Formula & Case & Method & Remark & Shortest H-N bond length between adsorbate and surface [Å] \\
\hline
atomic H adsorbed on AlN(0001), with three F for every four top Al atoms & coverage 1.00 per nm² & r2SCAN+rVV10 & the slab has an unscreened polarization field; a bond of the surface opens & 1.03 \\